Compound  Symmetry  Case  Method  Result
InAl3P4  P-43m  Re on Al's site, an ordered alloy  r²SCAN  Bader charge of the Re atom (defect charge +2) 0.74 e; Bader charge of the Re atom (defect charge +1) 0.67 e; Bader charge of the Re atom (defect charge 0) 0.57 e; Bader charge of the Re atom (defect charge -1) 0.46 e
ordered Hf<sub>0.5</sub>Zr<sub>0.5</sub>O<sub>2</sub>  P2<sub>1</sub>  Hf-site Re, an ordered alloy  r²SCAN  Bader charge of the Re atom (defect charge +3) 3.08 e; Bader charge of the Re atom (defect charge +2) 2.84 e; Bader charge of the Re atom (defect charge +1) 2.59 e; Bader charge of the Re atom (defect charge 0) 2.27 e; Bader charge of the Re atom (defect charge -1) 1.87 e; Bader charge of the Re atom (defect charge -3) 1.08 e